crystal  space group  case  method  remark  maximum zone-center phonon frequency (no LO-TO splitting) [1/cm]
delta-titanium dihydride  Fm3̄m  -  PET-OMAD-S (machine-learned potential)  without LO-TO splitting  1328
KLaHfPbO₆  F4̄3m  -  MACE-MPA-0 (machine-learned potential)  without LO-TO splitting  774
2H-elemental silver  -  +1% uniaxial strain along [0001], other dimensions held  DFT (LDA)  without LO-TO splitting  179
ZrVSiN  R3m  -  DFT (LDA)  without LO-TO splitting  591